{"compound": "Mg2Ag", "system": "thin film exposing the (001) face, ca. 10 Å thick, outermost magnesium exchanged for lithium", "method": "DFT (PBEsol)", "computed energy gap [eV]": 0.00}
{"compound": "half-Heusler YPtSb", "system": "(110) facet, 6.9 Å thin film", "method": "DFT (r2SCAN)", "surface energy per unit area [J/m²]": 1.25}
{"compound": "trigonal NbW2MoS8", "space_group": "P3m1", "system": "neutral vacant sulfur site (site 7 of 8), simulation box of 36 atoms", "method": "rVV10", "near-Fermi-level density of states (DOS, window half-width ≈ 0.4 eV) [states/eV per atom]": 0.250}
{"compound": "PtIn2", "space_group": "Fm-3m", "system": "(111) surface, 3.7 Å film", "method": "DFT (PBEsol)", "mean NN distance [angstrom]": 2.718, "slab thickness between the outermost nuclei [angstrom]": 1.568, "shortest interatomic distance [angstrom]": 2.718}
{"compound": "Li6VCl8 Suzuki phase", "system": "neutral vacant chlorine site (5-fold site), 30-atom cell, chemical potentials of the pure elements", "method": "DFT-LDA", "defect formation energy [eV]": 4.40}
{"compound": "rhombohedral Y3AlN4", "space_group": "R-3m", "method": "HSEsol", "computed direct band gap [eV]": 2.087}
{"compound": "cubic Ta6SnGe", "space_group": "Pm-3", "system": "germanium-site silicon, 1/4 substitution", "method": "DFT-LDA", "remark": "doubtful: it includes the strain energy of another functional's geometry", "energy of substitution [eV]": -0.45}
{"compound": "rhombohedral HfZrC2", "space_group": "R-3m", "system": "neutral antisite zirconium on the hafnium sublattice, 28-atom cell, chemical potentials of the pure elements", "method": "MACE-MPA-0 (machine-learned potential)", "defect formation energy [eV]": 0.31}
{"compound": "orthorhombic ReCoP", "space_group": "Pnma", "system": "(010) facet, 5.7 Å thin film", "method": "DFT (PBE)", "mean NN distance [angstrom]": 2.266, "slab thickness between the outermost nuclei [angstrom]": 3.966, "shortest interatomic distance [angstrom]": 2.204}
{"compound": "orthorhombic Si2As2O", "space_group": "Cmc2_1", "system": "(010) facet, 6.3 Å thin film", "method": "MACE-MPA-0 (machine-learned potential)", "surface energy per unit area [J/m²]": 0.23}
{"compound": "monoclinic SnSi6Ge7", "space_group": "Cm", "system": "neutral vacant germanium site (site 7 of 7), 42-atom cell, chemical potentials of the pure elements", "method": "PET-OMat-S (machine-learned potential)", "defect formation energy [eV]": 2.78}
{"compound": "orthorhombic La2AuAgAl6", "space_group": "Cmm2", "method": "DFT (PBEsol)", "a-axis length [angstrom]": 6.121, "lattice parameter b [angstrom]": 6.134, "cell length c [angstrom]": 10.93}
{"compound": "trigonal Ga5AlP6", "space_group": "P3m1", "system": "neutral vacant phosphorus site (site 5 of 6), simulation box of 48 atoms", "method": "DFT-LDA", "remark": "doubtful: the moment doesn't fit the electron count, so bands are partly filled on this k-mesh", "total spin magnetic moment of the cell [Bohr magnetons]": 0.527, "largest local spin magnetic moment μ_spin [Bohr magnetons]": 0.092}
{"compound": "rock-salt AlN", "system": "(001) facet, 14.2 Å thin film", "method": "DFT (r2SCAN)", "mean NN distance [angstrom]": 2.010, "slab thickness between the outermost nuclei [angstrom]": 12.20, "shortest interatomic distance [angstrom]": 1.992}
{"compound": "B19′ NiTi", "system": "(010) facet, 9.9 Å thin film", "method": "CHGNet 0.3.0 (machine-learned potential)", "surface energy per unit area [J/m²]": 1.28}
{"compound": "ReFe3", "system": "(0001) film, about 10 Å thick ({0001} on the underlying hexagonal axes), with Os for the outermost Fe", "method": "DFT (PBEsol)", "remark": "doubtful", "mean NN distance [angstrom]": 2.468, "thickness t measured between outermost atomic centres [angstrom]": 8.297, "nearest-neighbor distance between a substituted site and the rest of the film [angstrom]": 2.522}